Calculated properties

When Cu4TiS4 (I-42m, no. 121) (at 300 K) is calculated with r2SCAN, the cubic anharmonic force as a percentage of the harmonic force at classical thermal displacements is 20, the percent 4-phonon contribution to τ⁻¹ of heat-carrying phonons is 13 and the wave-like tunneling share of κL in percent is 4.
We ran r2SCAN on PbFCl-type SmOCl (at 300 K) and found that its cubic anharmonic force as a percentage of the harmonic force at classical thermal displacements is 14, its percent 4-phonon contribution to τ⁻¹ of heat-carrying phonons is 9 and its wave-like tunneling share of κL in percent is 3.
When Zn2V3O8 (C2/m) (at 300 K) is calculated with r²SCAN+U, the cubic anharmonic force as a percentage of the harmonic force at classical thermal displacements is 16, the percent 4-phonon contribution to τ⁻¹ of heat-carrying phonons is 10 and the wave-like tunneling share of κL in percent is 14.
When Co3Cr4(PO4)6 (P-1, no. 2) (at 600 K) is calculated with r²SCAN+U, the cubic anharmonic force as a percentage of the harmonic force at classical thermal displacements is 18, the percent 4-phonon contribution to τ⁻¹ of heat-carrying phonons is 13 and the wave-like tunneling share of κL in percent is 24.
We ran r2SCAN on Sr2YAlS5 (Cmc2_1, no. 36) (at 300 K) and found that its cubic anharmonic force as a percentage of the harmonic force at classical thermal displacements is 19, its percent 4-phonon contribution to τ⁻¹ of heat-carrying phonons is 10 and its wave-like tunneling share of κL in percent is 7.
When NaSnP (P63mc) (at 300 K) is calculated with r²SCAN+rVV10, the cubic anharmonic force as a percentage of the harmonic force at classical thermal displacements is 20, the percent 4-phonon contribution to τ⁻¹ of heat-carrying phonons is 15 and the wave-like tunneling share of κL in percent is 2.
We ran r²SCAN+U on FeAs2O6 (C2/m, no. 12) (at 600 K) and found that its cubic anharmonic force as a percentage of the harmonic force at classical thermal displacements is 15, its percent 4-phonon contribution to τ⁻¹ of heat-carrying phonons is 8 and its wave-like tunneling share of κL in percent is 5.
When C15 NbCo2 (at 300 K) is calculated with r2SCAN, the cubic anharmonic force as a percentage of the harmonic force at classical thermal displacements is 11, the percent 4-phonon contribution to τ⁻¹ of heat-carrying phonons is 5 and the wave-like tunneling share of κL in percent is 1.